Simulation summary

Crystal & Space group & Case & Functional & Result \\
\hline
LaPdSb2 & P4/nmm & - & HSE06 & calculated band gap 0.0 eV \\
trigonal PdPtSn & P31m & neutral platinum-on-tin antisite (next to 6 Pd and 3 Pt), 27-atom cell, from the pure elements & PET-OMat-S (machine-learned potential) & energy of formation 1.7 eV \\